Q: What does ωB97M-V//ωB97X-D3(BJ) give for the gas-phase dissociation Se(OH)(OMe)⁻ → Se(OH)⁻ + OCH3 (remark: not checked against measurements)?
A: The reaction energy for dissociation at 0 K is 1.34 eV.

Q: What does ωB97M-V//ωB97X-D3(BJ) give for the gas-phase dissociation Ta(SiMe3)Cl4⁻ → TaCl4⁻ + SiMe3 (remark: not checked against measurements; a ground state's spin is unsure)?
A: The reaction energy for dissociation at 0 K is 2.51 eV.

Task: estimate the ωB97M-V//ωB97X-D3(BJ) result for the gas-phase dissociation Nb(O)Me⁺ → NbO⁺ + CH3 (remark: not checked against measurements).
Answer: reaction energy for dissociation at 0 K 2.37 eV

Q: What does ωB97M-V//ωB97X-D3(BJ) give for the gas-phase dissociation Ge(OH)(dmamp)⁻ (rearranged) → Ge(OH)⁻ + dmamp (dmamp: 1-dimethylamino-2-methyl-2-propoxo) (remark: not checked against measurements; the ion is at best metastable; a dipole-bound anion wouldn't show in this basis)?
A: The reaction energy for dissociation at 0 K is 3.62 eV.

Task: estimate the ωB97M-V//ωB97X-D3(BJ) result for the F⁻ + Hf(NH3) dissociation channel of isolated HfF(NH3)⁻ (remark: not checked against measurements; a ground state's spin is unsure; more diffuse functions might bind the anion more).
Answer: reaction energy for dissociation at 0 K 3.88 eV

Q: What does ωB97M-V//ωB97X-D3(BJ) give for the gas-phase dissociation SnCl2(NMe3)⁺ → SnCl(NMe3)⁺ + Cl (remark: not checked against measurements)?
A: The reaction energy for dissociation at 0 K is 1.76 eV.

Q: What does ωB97M-V//ωB97X-D3(BJ) give for the gas-phase dissociation ZnFI⁻ → ZnF⁻ + I (remark: not checked against measurements)?
A: The reaction energy for dissociation at 0 K is 2.37 eV.

Task: estimate the ωB97M-V//ωB97X-D3(BJ) result for the gas-phase dissociation TaMeCl⁺ → TaMe⁺ + Cl (remark: not checked against measurements).
Answer: reaction energy for dissociation at 0 K 4.72 eV

Task: estimate the ωB97M-V//ωB97X-D3(BJ) result for MnI(CO)5⁻(g) → MnI(CO)4⁻(g) + CO(g) (remark: not checked against measurements).
Answer: reaction energy for dissociation at 0 K 0.33 eV

Task: estimate the ωB97M-V//ωB97X-D3(BJ) result for the gas-phase reaction RhBr⁻ → Rh⁻ + Br (remark: not checked against measurements; includes a large, rough spin-orbit shift; an atom's spin-orbit lowering may be too small).
Answer: reaction energy for dissociation at 0 K 3.79 eV

Task: estimate the ωB97M-V//ωB97X-D3(BJ) result for the reaction NiOI⁺(g, rearranged) → NiI(g) + O⁺(g) (remark: not checked against measurements; the double hybrid and the other functionals disagree; spin-contaminated; lacks the spin-orbit correction).
Answer: reaction energy for dissociation at 0 K 7.45 eV

Q: What does ωB97M-V//ωB97X-D3(BJ) give for AuBr2⁻(g) → AuBr⁻(g) + Br(g) (remark: not checked against measurements)?
A: The reaction energy for dissociation at 0 K is 4.34 eV.

Q: What does ωB97M-V//ωB97X-D3(BJ) give for the reaction LaF2⁺(g) → LaF⁺(g) + F(g) (remark: not checked against measurements)?
A: The reaction energy for dissociation at 0 K is 6.54 eV.

Task: estimate the ωB97M-V//ωB97X-D3(BJ) result for the gas-phase dissociation As(NMe2)⁻ → As⁻ + NMe2 (remark: not checked against measurements).
Answer: reaction energy for dissociation at 0 K 2.25 eV

Task: estimate the ωB97M-V//ωB97X-D3(BJ) result for the gas-phase dissociation GeMe2Br2⁺ → GeMe2Br⁺ + Br (remark: not checked against measurements).
Answer: reaction energy for dissociation at 0 K 0.88 eV

Q: What does ωB97M-V//ωB97X-D3(BJ) give for the gas-phase dissociation InMe2(O2CH)⁺ → InMe2 + O2CH⁺ (rearranged) (remark: not checked against measurements)?
A: The reaction energy for dissociation at 0 K is 3.31 eV.

Task: estimate the ωB97M-V//ωB97X-D3(BJ) result for the gas-phase dissociation SiCpH3⁻ → SiCpH2 + H⁻ (remark: not checked against measurements; the ion is at best metastable).
Answer: reaction energy for dissociation at 0 K 2.55 eV

Q: What does ωB97M-V//ωB97X-D3(BJ) give for the dissociation of gaseous SiCl2BrI⁺ into SiClBrI and Cl⁺ (remark: not checked against measurements)?
A: The reaction energy for dissociation at 0 K is 7.76 eV.

Task: estimate the ωB97M-V//ωB97X-D3(BJ) result for the gas-phase dissociation MoF5(NHMe)⁺ → MoF4(NHMe)⁺ + F (remark: not checked against measurements; the ion is at best metastable).
Answer: reaction energy for dissociation at 0 K 2.64 eV

Task: estimate the ωB97M-V//ωB97X-D3(BJ) result for the gas-phase dissociation Te(NMe2)⁺ → Te + NMe2⁺ (remark: not checked against measurements; spin-contaminated; a ground state's spin is unsure; the ion is taken intact, though it has a lower isomer).
Answer: reaction energy for dissociation at 0 K 3.14 eV

Task: estimate the ωB97M-V//ωB97X-D3(BJ) result for the gas-phase dissociation GeOI⁺ (rearranged) → GeO + I⁺ (remark: not checked against measurements).
Answer: reaction energy for dissociation at 0 K 2.52 eV

Q: What does ωB97M-V//ωB97X-D3(BJ) give for the gas-phase dissociation AlH(NEtMe2)⁻ (in loosely held pieces) → AlH⁻ + NEtMe2 (remark: not checked against measurements; more diffuse functions might bind the anion more; the ion is at best metastable; a dipole-bound anion wouldn't show in this basis)?
A: The reaction energy for dissociation at 0 K is 0.19 eV.

Task: estimate the ωB97M-V//ωB97X-D3(BJ) result for the S⁻ + MoF2 dissociation channel of isolated MoSF2⁻ (remark: not checked against measurements).
Answer: reaction energy for dissociation at 0 K 4.58 eV

Q: What does ωB97M-V//ωB97X-D3(BJ) give for the gas-phase dissociation Y(MeCp)2⁻ → Y(MeCp) + MeCp⁻ (remark: not checked against measurements; spin-contaminated; a ground state's spin is unsure)?
A: The reaction energy for dissociation at 0 K is 2.71 eV.

Q: What does ωB97M-V//ωB97X-D3(BJ) give for SiHCl2⁻(g) → SiHCl⁻(g) + Cl(g) (remark: not checked against measurements)?
A: The reaction energy for dissociation at 0 K is 4.63 eV.

Q: What does ωB97M-V//ωB97X-D3(BJ) give for the gas-phase dissociation n-C3F7OCF=CF2⁺ → CF3CF2CFOCFCF2⁺ + F (parent molecule: perfluoro(propyl vinyl ether)) (remark: not checked against measurements)?
A: The reaction energy for dissociation at 0 K is 3.85 eV.

Task: estimate the ωB97M-V//ωB97X-D3(BJ) result for the gas-phase dissociation Mo(EtCp)(CO)2(NO)⁺ → Mo(CO)2(NO) + EtCp⁺ (remark: not checked against measurements; the double hybrid and the other functionals disagree; a ground state's spin is unsure).
Answer: reaction energy for dissociation at 0 K 5.78 eV

Q: What does ωB97M-V//ωB97X-D3(BJ) give for the gas-phase dissociation GaHMeCl⁺ → GaMeCl + H⁺ (remark: not checked against measurements)?
A: The reaction energy for dissociation at 0 K is 6.97 eV.

Q: What does ωB97M-V//ωB97X-D3(BJ) give for the gas-phase dissociation PbF⁺ → Pb⁺ + F (remark: not checked against measurements)?
A: The reaction energy for dissociation at 0 K is 3.53 eV.

Task: estimate the ωB97M-V//ωB97X-D3(BJ) result for the gas-phase dissociation Co(CO)⁺ → Co⁺ + CO (remark: not checked against measurements; unsure, as CCSD(T) disagrees).
Answer: reaction energy for dissociation at 0 K 1.64 eV

Task: estimate the ωB97M-V//ωB97X-D3(BJ) result for the dissociation of gaseous RuO(OH)⁺ into Ru(OH) and O⁺ (remark: not checked against measurements).
Answer: reaction energy for dissociation at 0 K 10.48 eV

Task: estimate the ωB97M-V//ωB97X-D3(BJ) result for the gas-phase dissociation AlMe(tBu)⁺ → Al(tBu) + CH3⁺ (remark: not checked against measurements).
Answer: reaction energy for dissociation at 0 K 5.68 eV